Calculated properties

ZnPd2Cu (Fm-3m), -1.6% biaxial strain in the (110) plane by DFT (PBEsol) -> lowest optical phonon at the zone centre (negative if imaginary) 160.1 cm⁻¹
orthorhombic LiSb3O4Cl2 (Amm2), +1% (100) biaxial strain by PBE0 -> lowest optical phonon at the zone centre (negative if imaginary) 70.10 cm⁻¹